First-principles data

(11-20)-oriented InGaPSb surface (#156), 8.4 Å film
functional: DFT-HSE06
calculated smallest direct gap: 1.938 eV

(10-10)-oriented CdZnS2 surface (#186), 6.9 Å film
functional: DFT-HSE06
calculated smallest direct gap: 2.511 eV